- amorphous In-Ga-Zn-O (In:Ga:Zn = 1:4:1), O atom (bonded to 2 In and 1 Ga at 1.84 to 2.33 Å), defect-free, quenched sample 5: r2SCAN with semicore states (remark: such values missed their lab check; a learned potential made the glass) ¹⁷O quadrupole coupling constant (C_Q) 4.68 MHz
- a-Ga-Zn-O (cation ratio Ga:Zn = 2:1), O atom (bonded to 2 Ga and 1 Zn; 3.48 Å from the defect) at an O vacancy holding two H (charge +2; as one H on metal and a hydroxyl; the missing O was bonded to 2 Ga and 1 Zn; nearest metals Zn at 1.7 Å, Ga at 1.8 Å, Ga at 3.1 Å, Ga at 3.3 Å and Ga at 3.3 Å): LAK on r2SCAN geometries (remark: such values missed their lab check; a learned potential made the glass; includes a lasting rearrangement of the glass) ¹⁷O quadrupole coupling constant (C_Q) 4.75 MHz
- amorphous In-Zn oxide (In:Zn = 1:2), O atom (bonded to 1 In and 3 Zn; 2.93 Å from the defect) at interstitial H (charge -1; as a hydroxyl; nearest metals Zn at 2.7 Å, In at 2.7 Å, Zn at 2.8 Å, Zn at 3.1 Å and Zn at 3.1 Å): LAK on r2SCAN geometries (remark: such values missed their lab check; a learned potential made the glass; it may ionize in a larger cell; metals trap two of the electrons, and in HSE06 such forms are almost never as stable as charge +1; includes a lasting rearrangement of the glass) ¹⁷O quadrupole coupling constant (C_Q) 1.86 MHz
- amorphous In-Ga oxide (In:Ga = 1:1), O atom (bonded to 3 In and 1 Ga at 1.89 to 2.49 Å), defect-free, quenched sample 7: r2SCAN with semicore states (remark: such values missed their lab check; a learned potential made the glass) ¹⁷O quadrupole coupling constant (C_Q) -2.27 MHz
- a-In-Zn-O (cation ratio In:Zn = 2:1), O atom (bonded to 4 In; 3.34 Å from the defect) at interstitial H (charge -1; as a hydroxyl; nearest metals In at 2.2 Å, In at 2.5 Å, Zn at 2.5 Å, In at 2.9 Å and Zn at 3.2 Å): LAK on r2SCAN geometries (remark: such values missed their lab check; a learned potential made the glass; it may ionize in a larger cell; metals trap two of the electrons, and in HSE06 such forms are almost never as stable as charge +1) ¹⁷O quadrupole coupling constant (C_Q) 1.47 MHz
- amorphous In-Ga-Zn-O (In:Ga:Zn = 1:2:1), O atom (bonded to 3 In; 3.09 Å from the defect) at an O vacancy holding one H (charge +1; as H on metal; the missing O was bonded to 2 In, 1 Ga and 1 Zn; nearest metals Zn at 2.0 Å, In at 2.2 Å, In at 2.3 Å, Ga at 2.5 Å and In at 3.3 Å): HSE06 on r2SCAN geometries (remark: such values missed their lab check; a learned potential made the glass) ¹⁷O quadrupole coupling constant (C_Q) 5.35 MHz
- amorphous Ga-Zn oxide (Ga:Zn = 1:2), O atom (bonded to 1 Ga and 3 Zn; 3.20 Å from the defect) at an O vacancy holding one H (charge +1; as H on metal; the missing O was bonded to 3 Ga; nearest metals Ga at 1.8 Å, Ga at 1.9 Å, Ga at 2.5 Å, Zn at 3.4 Å and Zn at 3.6 Å): r²SCAN (remark: such values missed their lab check; a learned potential made the glass; includes a lasting rearrangement of the glass) ¹⁷O quadrupole coupling constant (C_Q) -2.40 MHz, EFG asymmetry parameter η 0.85
- amorphous In-Ga-Zn-O (In:Ga:Zn = 2:3:1), O atom (bonded to 2 In and 1 Ga at 1.86 to 2.14 Å) (the 3rd highest in coupling of 3 such), defect-free, quenched sample 3: r2SCAN with semicore states (remark: such values missed their lab check; a learned potential made the glass) ¹⁷O quadrupole coupling constant (C_Q) 3.73 MHz
- amorphous In-Ga-Zn-O (In:Ga:Zn = 3:1:1), O atom (bonded to 4 In; 3.74 Å from the defect) at an O vacancy with one H 2.7 Å away (charge -1; as H on metal; the missing O was bonded to 4 In; the metals nearest to the vacant site are In at 1.9 Å, In at 2.3 Å, In at 2.6 Å, In at 2.7 Å and In at 2.8 Å): HSE06 on r2SCAN geometries (remark: such values missed their lab check; a learned potential made the glass; it may ionize in a larger cell; metals trap two of the electrons, and in HSE06 such forms are almost never as stable as charge +1) ¹⁷O quadrupole coupling constant (C_Q) -2.34 MHz
- a-In-Zn-O (cation ratio In:Zn = 5:1), O atom (bonded to 3 In; to 4 In without the defect; 3.15 Å from the defect) at an O vacancy holding one H (charge -1; as H on metal; the missing O was bonded to 3 In; nearest metals In at 1.7 Å, In at 1.9 Å, In at 2.3 Å, Zn at 3.0 Å and In at 3.8 Å): r²SCAN (remark: such values missed their lab check; a learned potential made the glass; it may ionize in a larger cell; metals trap two of the electrons, and in HSE06 such forms are almost never as stable as charge +1) ¹⁷O quadrupole coupling constant (C_Q) 4.06 MHz, EFG asymmetry parameter η 0.29
- a-Ga-Zn-O (cation ratio Ga:Zn = 1:1), O atom (bonded to 1 Ga and 2 Zn; 3.11 Å from the defect) at an O vacancy holding one H (charge -1; as H on metal; the missing O was bonded to 2 Ga and 1 Zn; nearest metals Ga at 1.8 Å, Ga at 1.8 Å, Zn at 2.4 Å, Zn at 3.0 Å and Zn at 3.3 Å): r²SCAN (remark: such values missed their lab check; a learned potential made the glass; metals trap two of the electrons) ¹⁷O quadrupole coupling constant (C_Q) 3.91 MHz, EFG asymmetry parameter η 0.08
- amorphous In-Ga oxide (In:Ga = 1:5), O atom (bonded to 1 In and 2 Ga; 3.29 Å from the defect) at an O vacancy (charge 0; the missing O was bonded to 3 Ga; nearest metals Ga at 1.5 Å, Ga at 1.6 Å, Ga at 2.1 Å, Ga at 3.3 Å and Ga at 3.4 Å): LAK on r2SCAN geometries (remark: such values missed their lab check; a learned potential made the glass) ¹⁷O quadrupole coupling constant (C_Q) 4.92 MHz
- amorphous In-Ga-Zn-O (In:Ga:Zn = 3:2:1), O atom (bonded to 3 In and 2 Zn; 3.63 Å from the defect) at interstitial H (charge +1; as a hydroxyl; nearest metals Ga at 2.3 Å, Zn at 2.5 Å, Ga at 2.7 Å, In at 2.7 Å and Ga at 3.0 Å): r²SCAN (remark: such values missed their lab check; a learned potential made the glass) ¹⁷O quadrupole coupling constant (C_Q) 1.24 MHz, EFG asymmetry parameter η 0.56
- a-In-Ga-O (cation ratio In:Ga = 1:2), O atom (bonded to 2 In and 1 Ga; 3.75 Å from the defect) at an O vacancy (charge +2; the missing O was bonded to 1 In and 2 Ga; nearest metals Ga at 2.0 Å, Ga at 2.3 Å, In at 2.5 Å, Ga at 2.9 Å and Ga at 3.1 Å): HSE06 on r2SCAN geometries (remark: such values missed their lab check; a learned potential made the glass) ¹⁷O quadrupole coupling constant (C_Q) -4.54 MHz
- amorphous In-Ga-Zn-O (In:Ga:Zn = 2:1:3), O atom (bonded to 1 In, 1 Ga and 1 Zn; to 2 In, 1 Ga and 1 Zn without the defect; 1.70 Å from the defect) at interstitial H (charge -1; as a hydroxyl; nearest metals Zn at 2.4 Å, Zn at 2.5 Å, Ga at 2.5 Å, In at 2.8 Å and Ga at 3.0 Å): r²SCAN (remark: such values missed their lab check; a learned potential made the glass; metals trap two of the electrons, and in HSE06 such forms are almost never as stable as charge +1; includes a lasting rearrangement of the glass) ¹⁷O quadrupole coupling constant (C_Q) 2.07 MHz, EFG asymmetry parameter η 0.75
- a-In-Zn-O (cation ratio In:Zn = 1:3), O atom (bonded to 1 In and 3 Zn; 3.84 Å from the defect) at two interstitial H from a split H2 (charge 0; as one H on metal and a hydroxyl; the metals nearest to either H are Zn at 1.6 Å, Zn at 2.3 Å, Zn at 2.4 Å, Zn at 2.4 Å and Zn at 2.6 Å): LAK on r2SCAN geometries (remark: such values missed their lab check; a learned potential made the glass) ¹⁷O quadrupole coupling constant (C_Q) 1.94 MHz